According to PET-OMAD-S (machine-learned potential), the Ge4NiRu (11-20) surface (R-3m) (8.1 Å film) has a surface energy per unit area of 1.06 J m-2.

At the DFT (PBEsol) level, the (010) surface of NbSb2 (C2/m) (7.2 Å film) shows a work function Φ of 4.47 eV.

At the MACE-MPA-0 (machine-learned potential) level, the (010) surface of FeAsS (P21/c) (8.4 Å film) shows a surface energy per unit area of 1.07 J m-2.

At the HSEsol level, the (11-20) surface of ScCu2AlO4 (P-3m1) (7.5 Å film) shows a calculated lowest direct bandgap of 3.101 eV.

At the r2SCAN meta-GGA level, a neutral tellurium antisite on the selenium site (Te_Se) in Al2SeTe (R3m) (28-atom cell, from the pure elements) (remark: doubtful: it includes the strain energy of another functional's geometry) shows an energy of formation of 0.72 eV.

At the PBE+D3(BJ) level, Ge9Si3Sn4 (P3m1) (remark: doubtful: it includes the strain energy of another functional's geometry) shows a ΔH_f of 0.09 eV per atom.

At the DFT (PBEsol) level, an oxygen atom occupying a nitrogen lattice site (O_N) (next to 1 Ga and 3 In) in GaInN2 (P3m1) (12.5% O) shows an a-axis length of 3.346 angstrom, a unit cell dimension c of 5.578 angstrom, a ⟨d⟩ from the doped site to its 4 NNs of 2.113 angstrom and a relative change in volume per atom of 0.924 %.

According to GFN1-xTB (tight binding), CSi5 (C2/m) has a V/N of 18.1 Å³/atom.